Pt segregated at the Σ5 (310)[001] symmetric tilt grain boundary in fcc Cu, one solute atom per 0.81 nm² by RPBE (remark: only its sign in r2SCAN was checked against measurements) → Rice-Wang ΔW_sep per solute, most favorable free-surface site on either side of the fracture (< 0 embrittling) 0.16 eV